At the r2SCAN level, the lanthanum–carbon complex (La_Al–C_Al) in corundum (aluminum oxide) (charge +1, C1 symmetry) shows a mean C–O distance (defect C to 3 O neighbours) of 1.294 Å and a net spin magnetic moment of 0 Bohr magnetons.